cubic BAs [F-43m], S on As's site by G₀W₀@r2SCAN + r2SCAN relaxation energies (remark: not converged with the cell's size; not checked against measurements) → (0/+) CTL above the VBM 1.80 eV
Si(100)-(2×1), with one H on each dimer atom, tricarbonyl(2,3-dimethylbutadiene)ruthenium adsorbed, 1.18 nm² cell by transition-state theory on HSE06-D3(BJ)//r2SCAN+rVV10 (remark: not checked against measurements) → lg(k_des/s⁻¹), molecular desorption, T = 150 °C 11.1, lg(k_des/s⁻¹), molecular desorption, T = 250 °C 12.4
CH4 dissociation to CH3 + H on Ru(0001) with 6.9 preadsorbed CH3 per nm², 1.02 nm² cell by harmonic transition-state theory on r2SCAN+rVV10//rev-vdW-DF2 (remark: the same calculation in rev-vdW-DF2 missed its lab check on clean surfaces' barriers) → log10 of the forward rate constant in s⁻¹ at 200 °C 4.3, log10 of the forward rate constant in s⁻¹ at 300 °C 5.4, log10 of the forward rate constant in s⁻¹ at 400 °C 6.1, 300 °C reverse rate constant per site at unit coverages, log10(k/s⁻¹) 8.3, base-10 logarithm of the reaction probability per incident gas molecule at 300 °C, if not blocked by the layer -6.3
MnP-type NiSi [Pnma], Ni on Si's site by PBEsol (remark: not checked against measurements) → ΔE_f at a hydrostatic volume change ΔV/V_0 = -1.5% -24 meV, ΔE_f at a hydrostatic volume change ΔV/V_0 = +1.5% 20 meV, strain-induced change in formation energy, (001) biaxial strain of -2% -247 meV, strain-induced change in formation energy, (001) biaxial strain of +2% 74 meV, change in defect formation energy at -1% strain under uniaxial stress along [100] -3 meV, change in defect formation energy at +1% strain under uniaxial stress along [100] -12 meV